Calculations on a (11$\bar{2}$0)-oriented HfSiC$_2$ surface (space group P3m1) (8.3 Å slab) with HSE06@PBE yield a calculated minimum direct energy gap of 1.925 eV.

With PBEsol, we obtain for TaTiSi4 (space group F222) a calculated band gap of 0.00 eV.

With PBE, we obtain for a (11$\bar{2}$0)-oriented RbKCl$_2$ surface (space group R$\bar{3}$m) (6.8 Å slab) (remark: doubtful: it includes the strain energy of another functional's geometry) an E$_{surf}$ of 0.31 J m⁻².

Calculations on RuNiSi$_2$ (space group P2$_1$) with PET-OMat-S (machine-learned potential) yield an average volume per atom of 12.3 A^3/atom.

With PBEsol, we obtain for a (11$\bar{2}$0)-oriented Ti$_4$C$_3$N surface (space group R$\bar{3}$m) (4.5 Å slab) an E$_{surf}$ of 3.88 J m⁻².

Calculations on a neutral oxygen interstitial defect ($\mathrm{O_{i}}$) in RbAsF$_6$ (space group R$\bar{3}$) (24-atom supercell, referenced to the pure elements) with r2SCAN+D4 yield a defect formation energy of 2.50 eV.

Calculations on SrPbTi$_2$O$_6$ (space group Fm$\bar{3}$m) with SevenNet-0 (machine-learned potential) yield a bulk modulus B of 166 GPa.

With LDA, we obtain for a (100)-oriented TiSi surface (space group Cmmm) (7.3 Å slab) a work function of 4.15 eV.